First-principles data

compound & symmetry & system & method & remark & result \\
\hline
RuSi & Pm-3m, #221 & triaxial tension, σ1 = σ2 = σ3 & DFT (r2SCAN) & - & σ_hyd (tensile, mean linear strain 0.8%) 6.26 GPa; σ_hyd (tensile, mean linear strain 2%) 14.3 GPa; σ_hyd (tensile, mean linear strain 4%) 24.8 GPa \\
Ru & Fm-3m, #225 & triaxial tension, σ1 = σ2 = σ3 & DFT (r2SCAN) & run without spin, though a magnetic state lies lower at the highest stress; past the first instability in r2SCAN & σ_hyd (tensile, mean linear strain 16%) 48.3 GPa; σ_hyd (tensile, mean linear strain 18%) 47.0 GPa \\